Calculated properties

homogeneous gas reaction in which Ti(CH3)Cl3 and SiH2I2 swap ligands to yield Ti(CH3)Cl2I and SiH2ClI
functional: ωB97X-D3(BJ)
Ti-I distance (new bond in the first product): 2.52 Å
Ti-I Mayer bond order (new bond in the first product): 1.22
Hirshfeld charge on the Ti in the first product: 0.39 e
Si-Cl distance (new bond in the second product): 2.04 Å
Si-Cl Mayer bond order (new bond in the second product): 1.18
Hirshfeld charge on the Si in the second product: 0.30 e